Simulation summary

When monoclinic SnInAg₂Au₈ (C2/m, no. 12) is calculated with N12, the density of states within about 0.4 eV of the Fermi level is 0.272 states/eV per atom and the energy of mixing from Au4AgIn and Au4AgSn in the C2/m structure is -0.228 meV/atom. We ran LDA on the neutral point defect V_Sn (site 2 of 5) in monoclinic Sn₅Ge₄Si (Cm, no. 8) (cell size N_atoms = 30) and found that its density of states within about 0.4 eV of the Fermi level is 0.243 states/eV per atom. We ran vdW-DF2 on Au substituting for Ni (site 1 of 4) in Ti4Ni4Ge3Si (Pm) (1 in 8) and found that its density of states within about 0.4 eV of the Fermi level is 0.598 states/eV per atom. We ran BEEF-vdW on the point defect Ge_As (8-fold site) in orthorhombic Ti₄Zr₃As₄ (Immm, no. 71) (doped with 12.5% germanium) and found that its density of states within about 0.4 eV of the Fermi level is 0.741 states/eV per atom.